crystal; space group; system; method; result
intermetallic FeRh₂Pt₉; P4/mmm; Mn_Fe defect, 1 in 4; r2SCAN; "D(E) averaged from about 0.4 eV below to about 0.4 eV above EF 1.169 states/eV per atom; spin polarisation of the electronic states near the Fermi level -1.88 %; net spin magnetisation per cell 26.61 μ_B; largest on-site spin moment 4.164 μ_B"
Cr4NiGaS8; I-4m2; Bi substituting for S (next to 3 Cr and 1 Ni), 1 in 16; LDA; "D(E) averaged from about 0.4 eV below to about 0.4 eV above EF 0.426 states/eV per atom; spin polarisation of the electronic states near the Fermi level 33.11 %; net spin magnetisation per cell 20.87 μ_B; largest on-site spin moment 3.098 μ_B"
tantalum tungsten molybdenum nitride (TaWMo₂N₄); P-3m1; Ti_Mo defect, 1 in 8; HSE06; D(E) averaged from about 0.4 eV below to about 0.4 eV above EF 0.260 states/eV per atom
intermetallic CaCuZnAl; R3m; V_Al⁰ defect, 32-atom cell; HSEsol; D(E) averaged from about 0.4 eV below to about 0.4 eV above EF 0.353 states/eV per atom
B2 InPd; -; Pt_In defect, 1 in 16; r2SCAN; D(E) averaged from about 0.4 eV below to about 0.4 eV above EF 0.337 states/eV per atom
intermetallic PdAu₄Al; Amm2; Ag_Pd defect, 1 in 6; HSE06; D(E) averaged from about 0.4 eV below to about 0.4 eV above EF 0.277 states/eV per atom
Hf₆Te₇Se₅; Pm; -; rev-vdW-DF2; "D(E) averaged from about 0.4 eV below to about 0.4 eV above EF 0.225 states/eV per atom; E_mix (ref. HfSe₂ and HfTe₂, both R-3m) 10.80 meV per atom"
AuAg3; Pnma; Ga substituting for Au, 1 in 8; HSE12; D(E) averaged from about 0.4 eV below to about 0.4 eV above EF 0.225 states/eV per atom
Co2Ni5RuGe2Si6; P1; -; HISS; D(E) averaged from about 0.4 eV below to about 0.4 eV above EF 0.244 states/eV per atom
intermetallic MgPt₉Al₂; P4/mmm; Ga_Al defect, 1 in 8; PBEsol; D(E) averaged from about 0.4 eV below to about 0.4 eV above EF 0.634 states/eV per atom
Ba5GaSi2; I4/mcm; -; r2SCAN+SOC; D(E) averaged from about 0.4 eV below to about 0.4 eV above EF 0.834 states/eV per atom
intermetallic HfTi₆Sn₄; R-3m; Ti_Hf⁰ defect, 44-atom cell; HSE06; D(E) averaged from about 0.4 eV below to about 0.4 eV above EF 0.703 states/eV per atom